DFT results

| crystal | symmetry | case | functional | remark | ω_max(Γ) [cm-1] |
|---|---|---|---|---|---|
| spinel cadmium indate | - | (110) biaxial strain, ε = +1% | r2SCAN | without LO-TO splitting | 593 |
| Nb4Rh4Ga2BiSb | I-4 | on the lattice of Nb4Co4Ga2BiSb | HSEsol | without LO-TO splitting | 334 |
| Ru7Al | Fm-3m | - | GFN1-xTB (tight binding) | without LO-TO splitting | 339 |
| Ti2ZrS2Se4 | P3m1 | - | r²SCAN+D3(BJ) | without LO-TO splitting | 350 |
| trirutile magnesium tantalate | - | +1.6% strain along [110], no Poisson relaxation | HSE06 | without LO-TO splitting | 891 |
| lithium metavanadate | Cm | - | PBEsol | without LO-TO splitting | 1004 |
| Cu2MgBa | R-3m | with the lattice vectors of BaMgAu2 | MACE-MPA-0 (machine-learned potential) | without LO-TO splitting | 214 |
| Mo3Nb2 | R-3m | external pressure of 6 GPa | HSE06 | without LO-TO splitting | 265 |
| VTa4CN4 | P3m1 | - | MACE-MPA-0 (machine-learned potential) | without LO-TO splitting | 488 |
| Ga2CdZr | P4/mmm | external pressure of 1.5 GPa | HSE06 | without LO-TO splitting | 220 |
| CaOF | C2/m | - | SevenNet-0 (machine-learned potential) | without LO-TO splitting | 752 |
| Ca2NiPtGa | Imm2 | at 3 GPa | r2SCAN | without LO-TO splitting | 244 |
| RhAl3 | P63/mmc | - | PET-OMat-S (machine-learned potential) | without LO-TO splitting | 370 |
| Hf3S4Te2 | P-3m1 | - | rVV10 | without LO-TO splitting | 297 |
| Pt8Ag | I4/mmm | - | PBEsol | without LO-TO splitting | 194 |
| FeBa2O2F2 | I4/mmm | with the lattice vectors of Sr2FeO2F2 | HSE06 | without LO-TO splitting | 465 |
| NiNb5 | Cmmm | +2% biaxial (001) strain at constant perpendicular cell length | MACE-MPA-0 (machine-learned potential) | without LO-TO splitting | 189 |
| Ru2VZr | Fm-3m | - | PBEsol | without LO-TO splitting | 220 |
| CsHO | Cmc21 | - | r²SCAN+D3(BJ) | without LO-TO splitting | 3602 |
| Ga5Al2SbAs6 | R3m | +1% uniaxial strain along [11-20] | r2SCAN | without LO-TO splitting | 378 |
| Pd5TiSb | P4/mmm | - | HSE06 | without LO-TO splitting | 229 |
| MgCdPb2P4 | I-4 | - | PET-MAD-S 1.6 (machine-learned potential) | without LO-TO splitting | 347 |
| W2Co3Al | Cmmm | - | PET-OMat-S (machine-learned potential) | without LO-TO splitting | 420 |
| SrLaKF6 | P3 | - | PBEsol | without LO-TO splitting | 397 |